Simulation summary

According to r2SCAN, YBO₂Se in Cmc2₁ has a conduction-band effective mass of 1.30 m_e. At the HSE06 level, neutral V_Pd (site 2 of 5) in SnPd₁₄Ti in P4/mmm (32-atom cell) shows a density of electronic states g(E) within roughly 0.4 eV on either side of the Fermi level of 0.674 states/eV per atom. According to HSE06, the (100) surface of In5P3Sb2 in C2 (9.7 Å film) has an electron affinity of 3.13 eV. According to HISS, the (100) surface of Co₂RuTa in I4/mmm (9.2 Å film) has an electron work function of 4.39 eV. At the r2SCAN level, the (110) surface of Zn₂AuZr in Fm3̄m (4.5 Å film) shows an average nearest-neighbor distance of 2.787 Å, a film thickness (nucleus to nucleus) of 3.254 Å and a shortest interatomic distance d_min of 2.776 Å. At the PBEsol+DMFT level, the (110) surface of Pt2Ni3 in I4/mmm (5.7 Å film) shows a long-time d-shell moment in the paramagnet (maximum over sites) of 0.711 Bohr magnetons, a max. d-shell μ_inst of 1.060 Bohr magnetons and a m*/m_band of 2.483. According to EAM (force field), neutral V_Mg in hcp magnesium in P6₃/mmc (36-atom cell, from the pure elements) has a formation energy E_f of 0.65 eV. Experimentally, Mg (P63/mmc) has a vacancy formation energy of 0.9 eV. According to r2SCAN+D3(BJ), W₃TaS₅Se₃ in P3m1 has a cell length a of 3.253 Å and a c-axis length of 25.22 Å. At the HSE06 level, the (110) surface of RuTi₃ in Fm3̄m (4.4 Å film) shows a density of electronic states g(E) within roughly 0.2 eV on either side of the Fermi level of 0.535 states/eV per atom, a spin polarization around the Fermi energy of -21.55 % and a max. atomic spin moment ms of 1.571 Bohr magnetons. According to LDA, neutral V_Al (next to 6 Al and 8 Ni) in Al₆Ni₅Pt in Pmmm (24-atom cell, from the pure elements) (remark: doubtful: it includes the strain energy of another functional's geometry) has a formation energy E_f of 3.22 eV. At the HISS level, Rh₂MgCa₂ in C2/m shows a density of electronic states g(E) within roughly 0.4 eV on either side of the Fermi level of 0.281 states/eV per atom. According to HSE06, a (001) film of cobalt diselenide (about 10 Å thick) has a density of electronic states g(E) within roughly 0.2 eV on either side of the Fermi level of 0.498 states/eV per atom. According to PBEsol, Cd_In (site 2 of 2) in InPd in P6/mmm (1 in 18) has a density of electronic states g(E) within roughly 0.4 eV on either side of the Fermi level of 0.385 states/eV per atom. According to PBEsol, SnSr₄P in P4/mmm (remark: without LO-TO splitting) has a highest optical phonon frequency at Γ of 186 cm-1. At the MS-B86bl level, Au_Ir in Ir₃Y₅ in P6₃/mcm (1 in 12) shows a density of electronic states g(E) within roughly 0.4 eV on either side of the Fermi level of 0.726 states/eV per atom. According to PBEsol, CdAgPS₄ in C2 has a conduction-band effective mass of 0.27 m_e.